Computed values

According to revPBE+D3(BJ), ZnTe in F-43m, No. 216 (+2.4% biaxial strain parallel to (001)) has a lowest zone-centre optic mode frequency (negative when imaginary) of 182.8 cm^-1.
At the PBEsol level, hexagonal ZnSe shows a lowest zone-centre optic mode frequency (negative when imaginary) of 53.29 cm^-1.
At the PBEsol level, KTiPBr2 in P-6m2 shows a lowest zone-centre optic mode frequency (negative when imaginary) of 73.50 cm^-1.
At the MACE-MPA-0 (machine-learned potential) level, HgCdSe2 in P3m1 (at 1 GPa) shows a lowest zone-centre optic mode frequency (negative when imaginary) of 26.30 cm^-1.